Simulation summary

HSE gives S on N's site next to a vacancy of Al in wurtzite AlN (P63mc) (charge 0, spin 1, about Cs symmetry, nucleus: N with 4 Al at 1.89 to 1.90 Å, 2.9 Å from the atom with the most spin, mean of 2 alike, the lower in isotropic coupling's size of 2 such) an a_iso(¹⁴N) of 1.73 MHz, a dipolar hyperfine coupling T of ¹⁴N (A∥ = A_iso + 2T) of 0.91 MHz, a ¹⁴N nuclear quadrupole coupling constant of -0.04 MHz, a ∫(ρ↑ − ρ↓) dV over the atom's Voronoi cell of 0.030 electrons, a local s-channel spin population (PAW-sphere projection) of 0.002 electrons and a p-orbital spin population in the atom's PAW sphere of 0.022 electrons.